First-principles data

Formula  System  Theory  Remark  Result
F-substituted SnO2 (P42/mnm, O-site dopant fraction x = 2.08%, N_F = 1.1×10²¹ cm⁻³)  periodic neutral impurities, r2SCAN lattice of the undoped host, spin-orbit coupling neglected  r2SCAN  the same calculation in HSE06 missed its lab check  calculated change in the band gap on doping (between the host-like band edges) -0.057 eV
a-In-Ga-Zn-O (In:Ga:Zn = 4:2:3) containing an O_i defect  at a site where it rests at charge 0 as a peroxide ion, with O bonded to Ga at 1.96 Å, In at 2.19 Å, and O bonded to In at 2.09 Å, Zn at 2.19 Å, In at 2.64 Å, Fermi level at the conduction band minimum, against ½O2  DD-PBE0  a learned potential made the glass; not checked against measurements, and a related check on crystals missed; one site in one model  formation energy (charge 0) 1.23 eV
pristine Ir(111)  Cl atom (in Cl2Si; bonded to Si, and to Ir of the surface) of reacted SiHCl3 (split into Cl2Si (on Ir), H (on Ir) and Cl (on Ir)), at a coverage of 0.98/nm²  r²SCAN ΔSCF on r²SCAN+rVV10 geometries  not checked against measurements; other products may be lower  core-level Cl 2p3/2 binding-energy shift (relative to Cl bonded to Si in gaseous SiHCl3, after adding the adsorbate-free surface's work function) -2.17 eV; initial-state part of the Cl 2p3/2 shift (relative to Cl bonded to Si in gaseous SiHCl3, after adding the adsorbate-free surface's work function) 0.89 eV; final-state (screening) part of the Cl 2p3/2 shift (relative to Cl bonded to Si in gaseous SiHCl3, after adding the adsorbate-free surface's work function) -3.06 eV
the aqueous equilibrium [GaCl4]⁻ + Cl⁻ ⇌ [GaCl5]²⁻  -  DLPNO-CCSD(T)/CBS//B3LYP-D4 plus ωB97M-V/SMD solvation with no outer waters  the same calculation in ωB97M-V/SMD missed its lab check; the method's mean absolute error on like measurements is 9.5 log units  log10 of the binding constant at 25 °C -9.0
reaction RuCp(CO)* → Ru(CO)* + (Cp)* on Ru(10-11)  -  rev-vdW-DF2  this method puts whole depositions too far uphill  reaction energy (each species adsorbed separately) -0.15 eV
PH2* → PH* + H* on Ru/Si-terminated RuSi(110) with the CsCl structure  -  r²SCAN+rVV10//rev-vdW-DF2  the same calculation in rev-vdW-DF2 missed its lab check  activation barrier from the adsorbed reactant 0.71 eV
Hf substituting for Ga, with H added, near the a-HfO2/a-InGaZnO4 interface  d_int = 2.9 Å (in a-InGaZnO4, from interface #1)  HISS  one site in one model; shallow levels aren't counted  stable charge across the gap of amorphous InGaZnO4 2 e
amorphous Ta54Si36C10  melt-quenched  PBEsol  a learned potential made the glass  typical distance from C to the nearest C 3.16 Å; typical distance from C to the nearest Si 3.05 Å; typical distance from C to the nearest Ta 2.12 Å; typical distance from Si to the nearest Si 2.47 Å; typical distance from Si to the nearest Ta 2.55 Å; typical distance from Ta to the nearest Ta 2.85 Å
Zr(MeCp)2Me(OMe) adsorbed on α-cristobalite SiO2(101) with 4.9 single silanols per nm²  0.61 intact molecules per nm²  r²SCAN+rVV10  this method missed its lab check  adsorption energy (negative if bound) -1.14 eV
La-doped layered hexagonal Al0.67Sc0.33N (16.7% of cation sites, layers held flat)  in-plane lattice fixed to that of wurtzite (0001) at -1% biaxial strain, one Al24Sc16La8N48 special quasirandom structure  r2SCAN  not checked against measurements  lattice constant a 3.389 Å; lattice constant c 4.991 Å
AlMe3 adsorbed on Si0.5Ge0.5(100)-(2×1), with one Cl on each dimer atom  0.82 intact molecules per nm²  ωB97M-V//r²SCAN+rVV10  not checked against measurements; one random arrangement of the alloy; at best metastable, as a reacted form is lower in r2SCAN+rVV10  adsorption energy (against half a free Al2Me6 molecule) 0.03 eV
gaseous BH(NMe2)2  name: bis(dimethylamino)borane  binary-encounter-Bethe (BEB) theory on Hartree-Fock orbitals with an ωB97M-V threshold  not checked against measurements  electron-impact ionization rate coefficient (Maxwellian electrons, kT = 2 eV) 5.5e-16 m³/s; electron-impact ionization rate coefficient (Maxwellian electrons, kT = 3 eV) 3.6e-15 m³/s; electron-impact ionization rate coefficient (Maxwellian electrons, kT = 5 eV) 2.2e-14 m³/s; electron-impact ionization rate coefficient (Maxwellian electrons, kT = 10 eV) 1.1e-13 m³/s
interstitial N at the Σ5(210)[001] STGB in CsCl-type RuAl  areal solute density 0.84 atoms/nm²  PBEsol + Landauer transport  the same calculation in r2SCAN missed its lab check on pure metals' clean boundaries; may not be converged  specific resistance added to the clean boundary's 0.2 fΩ m²; specific resistance 1.90 fΩ m²; mean electron reflection probability 71.8 %; Landauer conductance per area 0.3775 ×10¹⁵ S/m²
gaseous PbOF2  name: difluorooxolead  CCSD(T)//ωB97X-D3(BJ)  not checked against measurements  vertical ionization energy 11.37 eV; adiabatic ionization energy 11.05 eV; vertical electron affinity 2.49 eV; adiabatic electron affinity 3.95 eV
Si(110)–SiO2 interface model 2  O atom (bonded to 2 Si at 1.64 Å with an angle of 128°; 3.6 Å from the defect's centre; 3.1 Å into the amorphous SiO2 from the interface) at a Si dangling bond (backed by three O) (charge 0; spin moment 1 μB; 3.5 Å into the amorphous SiO2 from the interface) in a stack  PBEsol ΔSCF on HSE06 geometries  atoms' shifts narrowly missed their lab check; one small model of the interface; the mean of any spin-split line  core-level O 1s binding-energy shift (relative to the mean line inside the amorphous SiO2 without the defect) -0.14 eV
In-Ga-Zn oxide (amorphous, 1:1:4 metal atomic ratio)  O atom (bonded to 1 In, 1 Ga and 1 Zn; 2.90 Å from the defect) at an O vacancy holding one H (charge +1; as H on metal; the missing O was bonded to 1 In and 2 Zn; nearest metals Zn at 1.8 Å, In at 2.0 Å, Zn at 3.0 Å, Zn at 3.1 Å and Ga at 3.1 Å)  r2SCAN  not checked against measurements; a learned potential made the glass; without the cell's charged background, about 0.2 eV higher per unit of positive charge; with the core hole its sign may differ  initial-state O 1s binding-energy shift (relative to its element's mean in the defect-free film) -0.38 eV; initial-state O 1s binding-energy shift (relative to the same atom without the defect) 0.07 eV
CH3CCH* + O* → CH2CCH* + OH* on Mo(110)  -  r²SCAN+rVV10//rev-vdW-DF2  the same calculation in rev-vdW-DF2 missed its lab check  activation barrier from the separately adsorbed reactants 1.81 eV
gaseous GaH2(SiMe3)  name: dihydrido(trimethylsilyl)gallium  ωB97M-V without VV10//ωB97X-D3(BJ)  -  dipole moment 1.37 D
monoclinic ZrO2, space group P21/c, doped with cadmium (9.38% of cation sites) and containing 4.69% compensating oxygen vacancies  relaxed lattice parameters and positions (zero stress), one Zr29Cd3O61 SQS, no configurational averaging  r²SCAN+rVV10  -  effective coordination number of Cd 5.6; mean bond length of Cd 2.270 Å; effective coordination number of Zr 6.4; mean bond length of Zr 2.132 Å; effective coordination number of O 3.4; mean bond length of O 2.141 Å
dissociative electron ionisation of an isolated Mo(O)HCl molecule giving neutral MoOCl, H⁺ and 2 outgoing electrons  -  r²SCAN-D4//ωB97X-D3(BJ)  not checked against measurements  thermochemical threshold energy at 0 K 16.48 eV
second transition structure in the reaction where H3PO4 cleaves the Si–N bond of Si(NH2)2F–N(SiH3)2 (a molecular model of silicon nitride) in water  3 further explicit waters, etchant at 1 mol/L, associative path; at this point: 2 H transfers  B3LYP-D4/C-PCM  -  Si-N distance (bond to the leaving group) 1.736 Å; magnitude of the imaginary frequency 216 cm-1
dissociative electron ionisation of an isolated SiHF2Cl molecule giving neutral SiHF2, Cl⁺ and 2 outgoing electrons  -  B2GP-PLYP-D3(BJ)//ωB97X-D3(BJ)  not checked against measurements  thermochemical threshold energy at 0 K 17.81 eV
Co monomer on a monolayer of Mo strained pseudomorphically to Ta(110)  -  r²SCAN+rVV10  the added element's arrangement is assumed  distance to the nearest Mo atom (at its lowest site) 2.37 Å; height above the clean surface's outermost atom (at its lowest site) 1.69 Å; Bader charge (at its lowest site) -0.29 e; magnitude of its Hirshfeld spin moment (at its lowest site) 1.90 μB
product complex of the gas-phase abstraction Ni(tmeda)Cl2 + H → Ni(tmeda)Cl + HCl  doublet; tmeda: tetramethylethylenediamine  PBE0-D3(BJ)//ωB97X-D3(BJ)  not checked against measurements  enthalpy at 298 K relative to the separated reactants -119.6 kJ/mol